Within HSE, CsReCl$_4$ (cesium rhenium chloride) (No. 123) is found to have a theoretical minimum direct energy gap of 2.83 eV.

KLiHfF$_6$ (potassium lithium hafnium fluoride) (No. 129) was studied in r²SCAN, where its theoretical minimum direct energy gap equals 8.28 eV.

Within HSE, MgBaTeSe (No. 186) is found to have a theoretical minimum direct energy gap of 3.18 eV.

Within HSE, ordered Cs$_{0.5}$K$_{0.5}$O (No. 31) is found to have a theoretical minimum direct energy gap of 3.18 eV.

Within HSE, double perovskite WCdBa$_2$O$_6$ (No. 225) is found to have a theoretical minimum direct energy gap of 4.80 eV, a mass density of 7.60 g/cm^3 and an energy above the convex hull of competing phases of -27 meV per atom.

Within HSEsol, SrGeB$_2$Se$_6$ (No. 1) is found to have a theoretical minimum direct energy gap of 2.72 eV, a mass density of 4.97 g/cm^3 and an energy above the convex hull of competing phases of 8 meV per atom.

Al(CO$_3$)(OH) (No. 4) was studied in HSE, where its theoretical minimum direct energy gap equals 7.47 eV, its mass density equals 2.32 g/cm^3 and its energy above the convex hull of competing phases equals 37 meV per atom.

Within r2SCAN+U+rVV10, SrMn$_2$O$_4$ (strontium manganese oxide) (No. 14) is found to have a theoretical minimum direct energy gap of 2.49 eV.

BI$_3$ (No. 176) was studied in HSE, where its theoretical minimum direct energy gap equals 3.84 eV.

Cs$_2$BaEuCl$_6$ (cesium barium europium chloride) (No. 146) was studied in GGA-PBE, where its theoretical minimum direct energy gap equals 0.78 eV.

La$_2$GeP$_2$O$_2$ (No. 115) was studied in GGA-PBE, where its theoretical minimum direct energy gap equals 0.19 eV.

Within HSE, Cs2KYBr6 (P21/c) is found to have a theoretical minimum direct energy gap of 5.49 eV.

SrCsTeCl (No. 129) was studied in r²SCAN, where its theoretical minimum direct energy gap equals 2.51 eV.

Within r²SCAN, Ba2TaO3(BO3) (P21/m) is found to have a theoretical minimum direct energy gap of 4.15 eV.

BaGe$_2$ (barium germanide) (No. 212) was studied in GGA-PBE, where its theoretical minimum direct energy gap equals 0.28 eV. As measured, BaGe2 (orthorhombic, Pnma) has a band gap of 1.0 eV.

Within GGA-PBE, KNO$_3$ (No. 144) is found to have a theoretical minimum direct energy gap of 3.46 eV.